We ran MACE-MPA-0 (machine-learned potential) on ZnMgTeSe (space group R3m) (remark: doubtful: the cell and its end members may not have kept one structure) and found that its mixing enthalpy with respect to R3m MgZnSe₂ and R3m MgZnTe₂ is 76.14 meV atom⁻¹.
When Zn₂Mg₂Te₃Se (space group R3m) is calculated with optB88-vdW (remark: doubtful: it includes the strain energy of another functional's geometry), the mixing enthalpy with respect to R3m MgZnSe₂ and R3m MgZnTe₂ is 43.04 meV atom⁻¹.